Pd$_4$Mg$_3$Al [Im-3m, cubic]
functional: HSE
remark: doubtful: it includes the strain energy of another functional's geometry
energy of mixing from PdAl and PdMg in the Pm-3m structure: -6.449 meV/atom